Computed values

a-HfSiO₄, reaction Hf-O + CH3OH → Hf-OCH3 + H-O of one molecule with one Hf-O bond, encounter complex at a typical 2.19 Å bond, attacked Hf 7-fold coordinated by O, leaving O bound to 1 Si and 2 Hf at 87° and 136° to the bond; r²SCAN+rVV10 (remark: a learned potential made the glass; other bonds change too); Bader charge of the attacked Hf: 2.65 e; Bader charge of the leaving O: -1.52 e; Bader charge of the molecule's O: -1.24 e; Bader charge of the transferred H: 0.66 e
a-Hf₂Si₂O₅N₂, reaction Hf-O + NH3 → Hf-NH2 + H-O of one molecule with one Hf-O bond, with the molecule sitting beside a single 1.96 Å bond picked because its product lies low, unreacted, with 6 O on the attacked Hf and 2 Hf on the leaving O at 147° to the bond; r²SCAN+rVV10 (remark: a learned potential made the glass; other bonds change too); Bader charge of the attacked Hf: 2.62 e; Bader charge of the leaving O: -1.21 e; Bader charge of the molecule's N: -1.33 e; Bader charge of the transferred H: 0.44 e
amorphous HfAl2O5, reaction Hf-O + H2 → Hf-H + H-O of one molecule with one Hf-O bond, at one 2.09 Å bond picked for a low transition state, with the attacked Hf bonded to 6 O, and the leaving O to 2 Al and 1 Hf at angles of 99° and 111° to the bond, in the product; r²SCAN+rVV10 (remark: a learned potential made the glass; other bonds change too; the attacked bond doesn't fully break); Bader charge of the attacked Hf: 2.63 e; Bader charge of the leaving O: -1.46 e; Bader charge of the molecule's attacking H: -0.71 e; Bader charge of the transferred H: 0.62 e